[rev-vdW-DF2//r2SCAN+rVV10] H-covered Si(110) with one adatom bound to each topmost Si, etch step (*Si)Si(OH)3 + H2O2(g) → *Si(OH) + Si(OH)4(g) (H2O2 breaking the last Si-Si back bond; once the site has reacted with 2 H2O), computational cell spanning 1.25 nm² in the surface plane (remark: not checked against measurements): E_ads = E(surface + reactant) − E(surface) − E(reactant) = -0.53 eV
[RPBE//r2SCAN+rVV10] α-cristobalite SiO2(101) with 4.9 single silanols per nm², reaction O-InMe2* + tBuOH → O-InMe(OtBu)* + CH4 (co-reactant's ligand exchange; following O-H* + InMe3 → O-InMe2* + CH4; the grafted In is bonded to one O and one OH of the surface), 1.63 nm² cell (remark: not checked against measurements): E(pre-reaction complex) − E(surface) − E(gas-phase reactant) = -0.23 eV, reaction energy with reactants and products at infinite separation = -0.70 eV, reaction energy from isolated reactants to adsorbed products (before desorption) = -0.58 eV, ΔE for desorption of the volatile product = -0.12 eV
[r2SCAN+rVV10] InAs(110) surface, no adsorbates or surface termination groups, reaction Ti(NMe2)4 → Ti(NMe2)3* + NMe2* (dissociative adsorption), cell cross-section 1.57 nm² parallel to the surface (remark: not checked against measurements): adsorption energy before reaction, E(adsorbed) − E(separated) = -1.33 eV, energy of the product relative to the separated reactants = -0.93 eV
[ωB97M-V//r2SCAN+rVV10] β-PbF2(111), ligand transfer F* + AlCl(CH3)2 → Cl* + AlF(CH3)2, which hands Cl to a top Pb atom (originally bonded to 7 F), 1.35 nm² cell (remark: not checked against measurements): E_ads of the reactant prior to reaction (more negative = stronger binding) = -2.32 eV